Calculated properties

Compound & Space group & Functional & Strongest infrared line [cm-1] & Strongest infrared line's intensity [km/mol] & Total infrared intensity [km/mol] & Highest polar longitudinal frequency [cm-1] \\
\hline
Ca2V2O7(O2) & #15 & r2SCAN and HSE06 & 757 & 3100 & 9125 & 1603 \\
BaLaAgTe3 & #11 & r2SCAN+rVV10 and r2SCAN & 115 & 327 & 963 & 164 \\
Rb3FeO3 & C2/m & r2SCAN+U and HSE06 & 575 & 662 & 2671 & 645 \\
thiospinel CoRh2S4 & #227 & r2SCAN and HSE06 & 329 & 750 & 1086 & 353 \\